Calculated properties

According to transition-state theory on r²SCAN+rVV10, the reaction O-[C3H9Si]* + WCl5 → O-WCl4* + [C3H9Si]Cl at a full inhibitor layer of (dimethylamino)trimethylsilane (bound by SiMe3(NMe2) + H* → SiC3H9* + C2H7N; 2.7 per nm²) on amorphous Al2O3 surface bearing 7.2 OH groups per nm² (1.11 nm² cell, gas at 10 Pa) (remark: not checked against measurements; one patch of a glass that a learned potential made; the slab has a lower form; with estimated vibrations) has a log10 of net reaction events per site per second at 250 °C, disregarding competing reactions of -8.5, a log10 of net reaction events per site per second at 400 °C, disregarding competing reactions of -7.0 and a log10 of net reaction events per site per second at 550 °C, disregarding competing reactions of -6.1.
At the ωB97X-D3(BJ) level, the transition state of the gas-phase ligand exchange WH2Cp2 + Al(CH3)2Cl → WHCp2Cl + AlH(CH3)2 (singlet path) shows an imag. freq. (abs. value) of 394 1/cm, an additional inter-reactant W–Al bond distance of 3.56 Å, a Mayer bond order of the additional W–Al bond between the two reactants of 0.18 and a net Hirshfeld charge on the first reactant moiety of 0.38 e.
At the PBEsol + Boltzmann transport with a constant mean free path level, 3R-Ta2CS2 (R-3m) (r2SCAN structure) (remark: the same calculation in r2SCAN missed its lab check; without dispersion, so weakly bound layers or chains may lie too far apart; so anisotropic that a polycrystal's value can lie far from the mean) shows an ordinary Hall coefficient R0 at 295 K in a weak field parallel to a (negative for electron-like carriers) of 3.36 ×10⁻¹⁰ m³/C, a low-field ordinary Hall coefficient RH at 295 K for B ∥ c of -6.96 ×10⁻¹⁰ m³/C and a direction-averaged ordinary low-field Hall coefficient RH at 295 K (negative for electrons) of -0.077 ×10⁻¹⁰ m³/C.
At the r²SCAN+rVV10//rev-vdW-DF2 level, *CH2N → *HCN + *H on TaSi2(10-12) (Si-terminated) (remark: the same calculation in rev-vdW-DF2 missed its lab check; the surface itself rearranges) shows a transition-state energy relative to the adsorbed reactant of 1.59 eV.
At the HSE06 + Boltzmann transport with a constant mean free path level, Na (P63/mmc) (r2SCAN structure) (remark: not checked against measurements) shows a transverse Lorentz-force magnetoresistance Δρ/ρ (mean over three axes, B × MFP = 100 T nm) of 0.00 %, a transverse Lorentz-force magnetoresistance Δρ/ρ (mean over three axes, B × MFP = 1000 T nm) of 0.00 %, a longitudinal orbital magnetoresistance Δρ/ρ at Bℓ = 100 T nm, averaged over three axes of 0.00 % and a longitudinal orbital magnetoresistance Δρ/ρ at Bℓ = 1000 T nm, averaged over three axes of 0.00 %.
At the r²SCAN+rVV10 level, the reaction Si-C + HCl → Si-Cl + H-C of one molecule with one Si-C bond in amorphous Si36N22C28H54 (SiCN:H, [H] = 39 at.%) (at one 1.89 Å bond picked for a low transition state and for a low product, with the attacked Si bonded to 1 H, 1 N and 2 C, and the leaving C to 1 H and 3 Si at angles of 90°, 110° and 146° to the bond) (remark: the glass is a bond-switching model) shows a ZPE correction to the energy of the reactant complex (relative to the isolated molecule and pristine glass) of 0.04 eV and a ΔE_ZPE for the reaction (starting from the free gas and the empty glass) of 0.15 eV.
According to ωB97M-V//PBE0-D3(BJ), the gas-phase reaction CH3CH(CH3)NC(CH3)NC(CH3)CH3 → CH3CHNC(CH3)NC(CH3)CH3 + CH3 (remark: not checked against measurements) has an enthalpy change for the reaction at 298 K of 313.5 kJ/mol.
According to scalar-relativistic r²SCAN, an isolated neutral Sb–Os atom pair (lowest electronic state found, the interaction energy over the bare nuclei's repulsion) (remark: not checked against measurements) has an interatomic screening function at 0.4 Å separation of 0.0603, an interatomic screening function at 0.45 Å separation of 0.0471, an interatomic screening function at 0.5 Å separation of 0.0375, an interatomic screening function at 0.6 Å separation of 0.0248, an interatomic screening function at 0.7 Å separation of 0.0166 and an interatomic screening function at 0.8 Å separation of 0.0112.
According to ωB97M-V//ωB97X-D3(BJ), the gas-phase ion-pair formation e⁻ + CrMe2 → CrMe⁺ + CH3⁻ + e⁻ (remark: not checked against measurements) has a thermodynamic threshold (T = 0 K) of 9.17 eV.
According to HSE06, wurtzite GaN doped with 16.7% Nd on the cation sites (stress-free, one quasi-random Ga40Nd8N48 cell, single domain) (remark: not checked against measurements) has a 33 component of the piezoelectric stress tensor e of 1.04 C/m², a 31 component of the piezoelectric stress tensor e of -0.53 C/m², a 15 component of the piezoelectric stress tensor e of -0.37 C/m² and an e31,f of -0.91 C/m².
According to r2SCAN, a Ga atom (with a share of the trapped electrons; neighbours O at 1.87, 1.89 and 1.94 Å; nearest metal Ga at 2.48 Å; 1.52 Å from the defect) at an O vacancy holding one H (charge -1; as H on metal; the missing O was bonded to 1 In and 2 Ga; nearest metals Ga at 1.5 Å, Ga at 1.7 Å, In at 2.7 Å, Zn at 3.1 Å and In at 3.5 Å) in amorphous 1:3:2 indium-gallium-zinc oxide (remark: not checked against measurements; a learned potential made the glass; metals trap two of the electrons, and in HSE06 such forms are almost never as stable as charge +1; without the cell's charged background, about 0.2 eV higher per unit of positive charge; with the core hole its sign may differ) has an initial-state contribution to the Ga 1s binding energy shift from the average over Ga atoms in the defect-free film of 0.01 eV and a defect-induced initial-state shift in the Ga 1s binding energy of the same atom of -0.01 eV.
According to PBEsol, the band of the bend of CH bonded to two C and Ru (mixed with the C-C stretch of CH bonded to two C and Ru; the 2nd highest in wavenumber of 7 such; one mode per cell) at the reacting site after the step aniline → NHPh* + H* (aniline dissociates at a bond to H) on clean Ru(0001) (1.0 nm² cell) (remark: not checked against measurements; the product may have lower forms) has an IR band intensity per simulation cell (electric field along the surface normal) of 0.1 km/mol.
At the r²SCAN+rVV10 level, an orthorhombic (Pca2_1) Hf0.5Zr0.5O2(111) ferroelectric capacitor with Ru(0001) electrodes at zero bias (6 cation planes thick, ordered alloy, hcp Ru strained to fit the film, abrupt single-domain model, polarization counted from cubic fluorite, with 1/2 F added for each outermost cation at its top interface) (remark: not checked against measurements) shows an up-minus-down polarization difference in n-type SBH, averaged over both electrodes of 0.11 eV, an energy asymmetry between the polar states, E(Pup) − E(P_down) of -0.40 J/m^2 and a top-electrode bias that makes the up and down polarization states degenerate, to first order of 0.54 V.
At the HSE06 on r²SCAN+rVV10 geometries level, P42/nmc tetragonal ZrO2, Ba on 3.12% of cation sites, compensating O vacancies on 1.56% of O sites (clamped to the polar phase's (001) plane at -1% biaxial strain, in its own lowest orientation, one quasi-random Zr31BaO63 cell) (remark: not checked against measurements) shows a shift of the highest occupied level from its position in the polar Pca2_1 film, using anion alignment of -0.05 eV and a ΔEC relative to the polar Pca21 film (aligned at the anions) of 0.18 eV.
At the r²SCAN + Kubo-Greenwood on PBEsol geometries level, randomly distributed P_Si substitutional defects in TiSi2 (Fddd) (6.2 per 100 lattice sites, or 9% of the Si sites, atoms at rest, averaged over directions) (remark: not checked against measurements; the extrapolation to zero broadening is over 20% unsure) shows a ρ_res of 10.1 μΩ cm and a residual resistivity per unit defect concentration of 1.6 μΩ cm per % of sites.
At the r²SCAN+rVV10 level, wurtzite ZnO doped with 25% Ca on the cation sites ((0001) film at 0% biaxial strain, one quasi-random Zn36Ca12O48 cell) shows a CN_eff(Zn) of 4.0, a mean bond distance of Zn to its bonded neighbours of 1.978 Å, a CN_eff(Ca) of 4.1, a mean bond distance of Ca to its bonded neighbours of 2.221 Å, a CN_eff(O) of 3.7 and a mean bond distance of O to its bonded neighbours of 2.011 Å.